Simulation summary

| Compound | Theory | Remark | Result |
|---|---|---|---|
| Co on Hf's site in free-standing monolayer 1T-HfS2 | HSE06 | - | thermodynamically stable charge state with the Fermi level at mid-gap -1 e; most positive stable charge state 1 e; lowest accessible stable charge state q -2 e |
| Se-site Ag in free-standing 2H-WSe<sub>2</sub> single layer | HSE06 | - | thermodynamically stable charge state with the Fermi level at mid-gap 0.00 e; most positive stable charge state 1 e; lowest accessible stable charge state q -1 e |
| extra Ti atom on the S side of free-standing Janus monolayer WSSe in the 2H phase | rev-vdW-DF2 | - | thermodynamically stable charge state with the Fermi level at mid-gap 0.00 e |
| Mo-site Cr in free-standing 2H-MoTe<sub>2</sub> single layer | dielectric-dependent range-separated hybrid r2SCAN | - | thermodynamically stable charge state with the Fermi level at mid-gap 0.00 e; most positive stable charge state 1 e; lowest accessible stable charge state q -1 e |
| W-site Rh in free-standing 2H-WS<sub>2</sub> single layer | rev-vdW-DF2 | - | thermodynamically stable charge state with the Fermi level at mid-gap 0.00 e |
| C replacing one P atom in isolated phosphorene | r2SCAN+rVV10 | - | thermodynamically stable charge state with the Fermi level at mid-gap 0.00 e |
| S on Se's site in free-standing monolayer SnSe (puckered) | rev-vdW-DF2 | - | thermodynamically stable charge state with the Fermi level at mid-gap 0.00 e |
| Mo-site Zr in free-standing 2H-MoS<sub>2</sub> single layer | rev-vdW-DF2 | - | thermodynamically stable charge state with the Fermi level at mid-gap -1 e |
| vacancy of S beside a vacancy of S across the layer in free-standing monolayer GeS (puckered) | r2SCAN+rVV10 | - | thermodynamically stable charge state with the Fermi level at mid-gap 0.00 e |
| Si on an outer site of N in free-standing monolayer MoSi2N4 | r2SCAN+rVV10 | - | thermodynamically stable charge state with the Fermi level at mid-gap -1 e |
| a vacancy of Bi in free-standing monolayer BiOCl | r2SCAN+rVV10 | a further charge may be stable | thermodynamically stable charge state with the Fermi level at mid-gap -2 e |
| C on B's site in free-standing monolayer h-BN | HSE06 | - | thermodynamically stable charge state with the Fermi level at mid-gap 1 e; most positive stable charge state 1 e; lowest accessible stable charge state q 0.00 e |